First-principles data

According to DFT (r2SCAN), BaSrSn intermetallic (space group Pnma) has an a-axis hole effective mass of 0.22 m_0, a hole effective mass along [010] of 0.78 m_0 and a hole mass parallel to the c-axis of 1.1 m_0.
At the r²SCAN+rVV10 level, C9H8BrNO2 (space group P-1) shows a hole effective mass m_h* at 14° to the [10−1] axis of 0.83 m_0, an effective mass of holes at 12° to the b-axis of 2.8 m_0 and a hole effective mass m_h* at 25° to the [111] axis of 22 m_0.
At the DFT (r2SCAN) level, the beryllium vanadium oxide BeV2O6 (space group C2/c) shows a hole effective mass along [010] of 3.1 m_0, a hole effective mass m_h* at 24° to the [101] axis of 4.8 m_0 and a hole effective mass m_h* at 15° to the [10−1] axis of 18 m_0.
At the r²SCAN+U+rVV10 level, MgVCl4 (space group P2/m) shows a hole effective mass along [010] of 9.4 m_0, an effective hole mass along a direction 3° from the a axis of 16 m_0 and a valence-band hole effective mass at an angle of 3° to the reciprocal axis c* of 45 m_0.
At the r²SCAN+U+rVV10 level, the potassium manganese bromide K2MnBr5 (space group I4mm) shows a m_h (∥ ab) of 1.1 m_0 and a hole mass parallel to the c-axis of 1.4 m_0.
At the DFT (r2SCAN) level, Na2NpSnS4 (space group P2/m) shows a valence-band hole effective mass at an angle of 8° to the reciprocal axis c* of 0.37 m_0, a hole effective mass along [010] of 1.8 m_0 and an effective hole mass along a direction 8° from the a axis of 5.5 m_0.
At the r²SCAN+U level, the sodium iron oxide NaFeO3 (space group R-3) shows a m_h (∥ ab) of 2.1 m_0 and a hole mass parallel to the c-axis of 48 m_0.
At the DFT (r2SCAN) level, AcRuO4Cl (space group C2/m) shows a hole effective mass along [010] of 4.1 m_0 and a hole mass parallel to the c-axis of 7.5 m_0.
At the r²SCAN+U level, the sodium bismuth chromium fluoride Na2BiCrF8 (space group Cmmm) shows an a-axis hole effective mass of 30 m_0 and a hole effective mass along [010] of 38 m_0.
According to r²SCAN+rVV10, BaAg2SiTe2S2 (space group Fmm2) has a hole effective mass along [010] of 0.34 m_0, an a-axis hole effective mass of 0.56 m_0 and a hole mass parallel to the c-axis of 0.81 m_0.
At the r²SCAN+rVV10 level, the rubidium thallium thulium iodide RbTl2TmI6 (space group R3) shows a m_h (∥ ab) of 1.1 m_0 and a hole mass parallel to the c-axis of 3.5 m_0.
At the r²SCAN+U level, the cesium vanadium tungsten oxide Cs2VW3O12 (space group R-3m) shows a m_h (∥ ab) of 4.0 m_0 and a hole mass parallel to the c-axis of 3.0 m_0.
At the DFT (r2SCAN) level, the barium copper plutonium oxide Ba2CuPuO6 (space group I4/m) shows a m_h (∥ ab) of 11 m_0.
According to DFT (r2SCAN), Rb2Sr(SeO4)2 (space group R-3m) has a m_h (∥ ab) of 6.2 m_0.
At the DFT (r2SCAN) level, the potassium yttrium plutonium oxide K3YPu2O9 (space group P-3m1) shows a m_h (∥ ab) of 14 m_0 and a hole mass parallel to the c-axis of 8.5 m_0.
According to DFT (r2SCAN), Sr3H5Cl (space group Cmcm) has an a-axis hole effective mass of 0.52 m_0, a hole mass parallel to the c-axis of 0.55 m_0 and a hole effective mass along [010] of 20 m_0.